With BEEF-vdW on rescaled rev-vdW-DF2 geometries, we obtain for Ta_Ni in the outermost plane of the ferromagnetic Ni(111) surface (remark: the same calculation in rev-vdW-DF2 missed its lab check on pure metals) a substitution energy (Ta taken from solid Ta, Ni returned to ferromagnetic solid Ni) of -0.51 eV and a segregation energy (from the like site 4.0 Å deep, negative if this site is favored) of 0.36 eV.